First-principles data

When Sc3Y2Al2N7 (R3m, no. 160) is calculated with PET-OMAD-S (machine-learned potential), the lowest optical phonon at the zone centre (negative if imaginary) is 74.31 cm⁻¹.

We ran SevenNet-l3i5 (machine-learned potential) on InPbTeF (P4/nmm, no. 129) and found that its lowest optical phonon at the zone centre (negative if imaginary) is -27.78 cm⁻¹.

We ran HISS on Cu6AlGe (P4/mmm, no. 123) and found that its lowest optical phonon at the zone centre (negative if imaginary) is 117.2 cm⁻¹.

We ran PET-OMat-S (machine-learned potential) on MnFe2In3 (Cmmm, no. 65) and found that its lowest optical phonon at the zone centre (negative if imaginary) is 90.73 cm⁻¹.

We ran SevenNet-l3i5 (machine-learned potential) on Mg2Co2Ge (P4/mbm, no. 127) and found that its lowest optical phonon at the zone centre (negative if imaginary) is 39.66 cm⁻¹.

When FePt4Zn (P4/mmm) is calculated with PET-OMat-S (machine-learned potential), the lowest optical phonon at the zone centre (negative if imaginary) is 53.96 cm⁻¹.

When Sc4AuAg2Cd (R-3m, no. 166) is calculated with DFT-HSE06, the lowest optical phonon at the zone centre (negative if imaginary) is 40.84 cm⁻¹.

We ran DFT-r2SCAN on Ba2CoOsO6 (Fm-3m, no. 225) (remark: not the ground state) and found that its lowest optical phonon at the zone centre (negative if imaginary) is 66.26 cm⁻¹.

When C12H4N2Se2 (P-1, no. 2) is calculated with rVV10, the lowest optical phonon at the zone centre (negative if imaginary) is 14.38 cm⁻¹.

We ran r²SCAN+rVV10 on MoPt2Se5Te (P3m1, no. 156) and found that its lowest optical phonon at the zone centre (negative if imaginary) is 20.66 cm⁻¹.

We ran PET-OMat-S (machine-learned potential) on ZnMn2TiO6 (R3, no. 146) and found that its lowest optical phonon at the zone centre (negative if imaginary) is 91.11 cm⁻¹.

We ran SevenNet-0 (machine-learned potential) on Li3PuO4 (I4/mmm, no. 139) and found that its lowest optical phonon at the zone centre (negative if imaginary) is 146.9 cm⁻¹.

We ran DFT-HSE06 on Mg4PtCu3 (P4/mmm, no. 123) and found that its lowest optical phonon at the zone centre (negative if imaginary) is 51.38 cm⁻¹.

When Ba2GaNbO6 (P4/mmm, no. 123) is calculated with DFT-r2SCAN, the lowest optical phonon at the zone centre (negative if imaginary) is -91.67 cm⁻¹.

We ran SevenNet-l3i5 (machine-learned potential) on PbTaNO2 (P4/mmm, no. 123) and found that its lowest optical phonon at the zone centre (negative if imaginary) is -255.4 cm⁻¹.

We ran PET-OMat-S (machine-learned potential) on SnSi5 (P2/c, no. 13) and found that its lowest optical phonon at the zone centre (negative if imaginary) is 83.09 cm⁻¹.

We ran PET-OMat-S (machine-learned potential) on ScTiNi (P-62m, no. 189) and found that its lowest optical phonon at the zone centre (negative if imaginary) is 97.80 cm⁻¹.

When Hf6AlGaN (P3m1) is calculated with DFT-PBEsol, the lowest optical phonon at the zone centre (negative if imaginary) is 49.03 cm⁻¹.

We ran PBEsol+D3 on CsZnInCl6 (P312, no. 149) and found that its lowest optical phonon at the zone centre (negative if imaginary) is 44.62 cm⁻¹.

When Cu2CdSiS2Te2 (C2, no. 5) is calculated with SevenNet-0 (machine-learned potential), the lowest optical phonon at the zone centre (negative if imaginary) is 45.59 cm⁻¹.

We ran DFT-PBEsol on Sc3Hf2TaCo6 (Cmmm, no. 65) and found that its lowest optical phonon at the zone centre (negative if imaginary) is 84.23 cm⁻¹.

When Cu4SrCS (P-6m2, no. 187) is calculated with PET-MAD-S 1.6 (machine-learned potential), the lowest optical phonon at the zone centre (negative if imaginary) is -156.2 cm⁻¹.

We ran rVV10 on Sr2TeI2 (R-3m, no. 166) and found that its lowest optical phonon at the zone centre (negative if imaginary) is 45.75 cm⁻¹.

When AgAlSTe (I212121) is calculated with PET-OMat-S (machine-learned potential), the lowest optical phonon at the zone centre (negative if imaginary) is 18.51 cm⁻¹.

We ran DFT-PBEsol on Zr6InBi (Pm-3, no. 200) and found that its lowest optical phonon at the zone centre (negative if imaginary) is 75.75 cm⁻¹.

We ran MEAM (force field) on L10 NiFe (P4/mmm) (+1.5% uniaxial strain along [110]) and found that its lowest optical phonon at the zone centre (negative if imaginary) is 155.2 cm⁻¹.

We ran MACE-MPA-0 (machine-learned potential) on NiSbO4 (I41md, no. 109) and found that its lowest optical phonon at the zone centre (negative if imaginary) is 127.0 cm⁻¹.

When CaLaNi2Pb2 (P-3m1) is calculated with MACE-MPA-0 (machine-learned potential), the lowest optical phonon at the zone centre (negative if imaginary) is 37.46 cm⁻¹.

We ran PET-OMat-S (machine-learned potential) on Ta3SnC4 (Pm, no. 6) and found that its lowest optical phonon at the zone centre (negative if imaginary) is 51.63 cm⁻¹.

We ran DFT-PBEsol on double perovskite Ba2YNbO6 and found that its lowest optical phonon at the zone centre (negative if imaginary) is -103.2 cm⁻¹.

When In6AsN5 (P31m) is calculated with DFT-PBEsol, the lowest optical phonon at the zone centre (negative if imaginary) is 69.84 cm⁻¹.

When SrZrTeO6 (P312, no. 149) is calculated with DFT-PBEsol, the lowest optical phonon at the zone centre (negative if imaginary) is 85.21 cm⁻¹, the mean electronic relative permittivity is 3.705, the onset of strong absorption (10 per μm) is 3.860 eV, the reflectance at 589 nm is 12.23 %, the refractive index at 589 nm is 2.076 and the extinction coefficient at 589 nm is 0.000.